Computed values

Calculations on Ga₈Co₂Mn (#65) with r2SCAN yield an elastic tensor component C11 of 170 GPa, an elastic tensor component C12 of 60.3 GPa, an elastic tensor component C13 of 8.3 GPa, an elastic tensor component C22 of 223 GPa, an elastic tensor component C23 of 65.0 GPa and an elastic tensor component C33 of 185 GPa.